ωB97X-D3(BJ) gives the transition structure for Rh(CH2CHCH2)(C2H5)I(CO) formation from Rh(CH2CHCH2)(CO) and CH3CH2I by gas-phase oxidative addition (singlet PES) a magnitude of ν_imag of 178 cm-1, a length of the additional Rh-H bond between the two reactants of 1.92 angstrom, a Mayer bond order of the extra rhodium–hydrogen bond connecting the two reactant fragments of 0.17 and a Hirshfeld fragment charge (first reactant) of -0.01 e.